With r²SCAN+rVV10, we obtain for the band of the rock of CH2 bonded to C and two Ru (mixed with the twist of CH2 bonded to C and two Ru; wag of CH2 bonded to C and two Ru; the 2nd highest in wavenumber of 3 such; one mode per cell) at the reacting site after the step Et* → CH2=CH2* + H* (earlier: Et is adsorbed alone) on bare ruthenium (0001) substrate (1.0 nm² cell) (remark: the product may have lower forms) a share of the assigned vibration in the band of 58 %. Calculations on the band of the rock of CH3 bonded to N (the 3rd highest in wavenumber of 3 such; 2 modes per cell) at the reacting site before the step O-H* + (O)2Hf(C5H5)(NMe2)* → (O)3Hf(C5H5)* + HNMe2 (earlier: HfCp(NMe2)3 binds at O-H and loses NMe2 as HNMe2, then the grafted group loses NMe2 as HNMe2 to another O-H) on amorphous SiO2 with 4.1 OH per nm² (1.5 nm² cell) with r²SCAN+rVV10 (remark: one small patch, and a learned potential made the glass) yield a share of the assigned vibration in the band of 79 %. Calculations on the band of the Si-N stretch of NH2 bonded to Si (3 modes per cell) at the reacting site after the step N-H* + HfBr4 → N-HfBr3* + HBr on β-Si₃N₄(0001) with 6.0 NH₂/nm² and 6.0 NH/nm² (1.5 nm² cell) with r²SCAN+rVV10 (remark: the product may have lower forms; less sure, as it couples to atoms that were held) yield a share of the assigned vibration in the band of 59 %. With r²SCAN+rVV10, we obtain for the band of the bend of OH bonded to two Hf (mixed with the antisymmetric Hf-O stretch of O bonded to two Hf; the 4th highest in wavenumber of 4 such; one mode per cell) at the reacting site after the step O-H* + Hf(OMe)4 → O-Hf(OMe)3* + MeOH on hydroxylated monoclinic HfO2(-111), with 2.3 terminal OH and 2.3 bridging OH per nm² (1.3 nm² cell) (remark: the product may have lower forms) a share of the assigned vibration in the band of 73 %.